Computed values

## Pt2ThSe4 (P42/mmc)
r2SCAN results
density ρ: 9.09 g/cc
energy above the lowest-energy combination of other phases: 21 meV atom⁻¹
E_coh: 4.99 eV per atom

## CsYCoS3 (Cmcm)
r2SCAN+rVV10 results
density ρ: 3.94 g/cc
energy above the lowest-energy combination of other phases: -1 meV atom⁻¹
E_coh: 4.83 eV per atom